Calculated properties

MgMnRh2C in P4/mmm, no. 123 | r2SCAN | reflectance at a wavelength of 450 nm: 52 % | reflectance at a wavelength of 550 nm: 51 % | reflectance at a wavelength of 633 nm: 51 % | reflectance at a wavelength of 650 nm: 51 %
SrY6Te8 in Fm-3m, no. 225 | r2SCAN+rVV10 | reflectance at a wavelength of 450 nm: 29 % | reflectance at a wavelength of 550 nm: 18 % | reflectance at a wavelength of 633 nm: 11 % | reflectance at a wavelength of 650 nm: 10 %